Simulation summary

Ba$_{3}$ZrTi$_{2}$O$_{9}$ (space group Amm2, #38) (-1% [100] uniaxial strain) was studied in PBE (remark: doubtful), where its direction-averaged hole mass m$_{h}$ (harmonic mean) equals 1.391 mₑ.

Ti2Si3C5 (space group R3m) (+1.2% biaxial strain in the (0001) plane) was studied in PBEsol, where its calculated minimum direct band gap equals 1.098 eV.